* B2 RuAl in Pm-3m, +1.5% biaxial strain in the (110) plane, other dimensions held: LDA density of states within about 0.2 eV of the Fermi level 0.790 states/eV per atom, mean Fermi velocity 5.598 10⁵ m/s, energy relative to the unstrained cell 9.211 meV/atom, mean in-plane stress, positive in tension 7.593 GPa